DFT results

Q: What does PBEsol give for cubic InY2Mg (Fm-3m)?
A: The C44 is 56.91 GPa and the ν (Hill average) is 0.271.

Q: What does r2SCAN give for monoclinic TaWNb2C4 (Cm)?
A: The electron-phonon coupling constant λ is 0.673 and the mean free path of electrons at 300 K is 2.263 nm.

Task: estimate the PET-OMat-S (machine-learned potential) result for tetragonal SbAsO4 (I4_1md) (remark: without LO-TO splitting).
Answer: maximum zone-center phonon frequency (no LO-TO splitting) 680 cm⁻¹

Task: estimate the TASK result for cubic AlKCs2H6 (Fm-3m) (remark: doubtful).
Answer: harmonic mean of the directional hole effective masses 7.603 m_0

Q: What does PET-OMat-S (machine-learned potential) give for tetragonal NiCaGe (P4/nmm)?
A: The lowest q = 0 optical phonon frequency ν_opt (minus sign if imaginary) is 66.02 cm⁻¹.

Q: What does r2SCAN give for tetragonal Pt2HfCa (P4/mmm) (keeping the CaHfNi2 lattice)?
A: The ρλ perpendicular to the c-axis is 10.73 10⁻¹⁶ Ω m² and the ρλ along the c-axis is 9.834 10⁻¹⁶ Ω m².

Task: estimate the PET-OMat-S+D3(BJ) (machine-learned potential) result for monoclinic ordered Ga0.5Al0.5Sb (C2/m).
Answer: V/N 29.3 Å³ per atom

Q: What does MS2 give for half-Heusler TiPtGe (F-43m) (at 12 GPa)?
A: The V/N is 16.3 Å³ per atom.

Task: estimate the TASK result for tetragonal Mn3Al2Hf (P4/mmm) (sheared by +3.6% between the [100] and [001] axes).
Answer: magnetic moment 1.66 μ_B/atom

Task: estimate the r2SCAN result for tetragonal Tl2ZnCl2 (I4/mmm).
Answer: V/N 36.6 Å³ per atom

Q: What does HSEsol+SOC give for hexagonal SnTa2 (P6_3/mmc)?
A: The density of states within about 0.2 eV of the Fermi energy is 0.559 states/eV per atom.

Q: What does DSH give for tetragonal ZnBeTe2 (P-4m2) (+1.5% uniaxial strain parallel to [001])?
A: The computed band gap is 2.75 eV.

Q: What does HSE06 give for HfW2C2 (Immm)?
A: The formation energy from the elements is -0.31 eV/atom.

Q: What does r2SCAN give for monoclinic sodium peroxide (C2/m)?
A: The highest Γ-point phonon frequency of the simulation cell is 849.9 cm⁻¹.

Q: What does r2SCAN give for LaCuPb (P63mc) (on the lattice of LaAgPb)?
A: The lowest q = 0 optical phonon frequency ν_opt (minus sign if imaginary) is 62.69 cm⁻¹.

Task: estimate the r2SCAN result for LiAl2NbO6 (R3) (remark: without LO-TO splitting).
Answer: maximum zone-center phonon frequency (no LO-TO splitting) 750 cm⁻¹

Q: What does rSCAN give for Al4SnSiSe2 (I-4) (remark: doubtful: it includes the strain energy of another functional's geometry)?
A: The formation energy from the elements is -0.34 eV/atom.

Task: estimate the PBEsol result for ZrTi2CuCd2 (I4/mmm) (on the lattice of ZrTi2CuIn2).
Answer: computed band gap 0.00 eV

Q: What does PBEsol give for orthorhombic Cu3Au3Ti2ZrHf3 (Cmm2)?
A: The density of states within about 0.4 eV of the Fermi energy is 0.548 states/eV per atom.

Task: estimate the DD-RSH-CAM result for tetragonal gallium niobate (I-4) (+2% uniaxial strain parallel to [110]).
Answer: computed minimum direct band gap 9.413 eV

Task: estimate the HSE06 result for monoclinic Ag2ThSr2S5 (C2/m).
Answer: mean Ag-site bond distance (CN = 4) 2.602 Å

In the lab, Ti0.5Si0.5O2 (alloy) shows a static permittivity of 23 (sol-gel film calcined at 600 C, 0.5 kHz to 13 MHz, approximate).
Q: What does r2SCAN give for tetragonal titanium orthosilicate (I4_1/a)?
A: The ε_s is 21.2.

Task: estimate the r2SCAN+D3(BJ) result for Cd4Cl3FAt4 (I-42m) (remark: without LO-TO splitting).
Answer: maximum zone-center phonon frequency (no LO-TO splitting) 304 cm⁻¹

Task: estimate the HSE06 result for tetragonal PdAgSrSi2 (I-4m2).
Answer: lowest q = 0 optical phonon frequency ν_opt (minus sign if imaginary) 87.85 cm⁻¹

Q: What does HSE06 give for orthorhombic Al2TaHf (Cmmm) (keeping the TiTaAl2 lattice)?
A: The lowest q = 0 optical phonon frequency ν_opt (minus sign if imaginary) is 82.07 cm⁻¹.

Q: What does r2SCAN give for MgZn3Hg2O6 (Pm)?
A: The effective mass of electrons is 0.30 m_0.

Task: estimate the PET-OMat-S (machine-learned potential) result for tetragonal Al2BP3 (I-4m2).
Answer: V/N 17.6 Å³ per atom

Q: What does PBEsol give for rhombohedral TlLaSe2 (R-3m)?
A: The V/N is 30.8 Å³ per atom.

Task: estimate the r2SCAN result for rhombohedral ordered Mg0.2Cd0.8Se (R3m) ((0001)-plane biaxial strain: +2.4%).
Answer: V/N 29.1 Å³ per atom

Q: What does r2SCAN give for hexagonal Ga3Ba2Si (P6/mmm)?
A: The lowest q = 0 optical phonon frequency ν_opt (minus sign if imaginary) is 63.92 cm⁻¹.

Q: What does r2SCAN give for cubic GaAgRhIr (F-43m)?
A: The V/N is 14.6 Å³ per atom.

Q: What does HSE06 give for hexagonal Li10N3Br (P-6m2) ((0001)-plane biaxial strain: +2%)?
A: The computed band gap is 2.45 eV.